Q: What does r²SCAN give for Cu₃Sn₃S₈ in R-3m, rhombohedral?
A: The magnetic polarization J is 0.042 T and the spin polarization P at the Fermi energy is -100 %.